- the gas-phase dissociative electron attachment e⁻ + NFCl → NF⁻ + Cl: B2GP-PLYP-D3(BJ)//ωB97X-D3(BJ) (remark: not checked against measurements) thermochemical threshold E_th(0 K) 1.70 eV
- the gas-phase dissociative ionization e⁻ + AlBrI2 → AlBrI⁺ + I + 2 e⁻: ωB97M-V//ωB97X-D3(BJ) (remark: not checked against measurements) thermochemical threshold E_th(0 K) 10.64 eV
- gas-phase dissociative ionization e⁻ + SiEtF → SiEt⁺ + F + 2 e⁻: r²SCAN-D4//ωB97X-D3(BJ) (remark: not checked against measurements) thermochemical threshold E_th(0 K) 13.05 eV
- gas-phase ion-pair formation e⁻ + BCl2(OtBu) → BCl2⁻ + OtBu⁺ (rearranged) + e⁻: PBE0-D3(BJ)//ωB97X-D3(BJ) (remark: not checked against measurements) thermochemical threshold E_th(0 K) 10.34 eV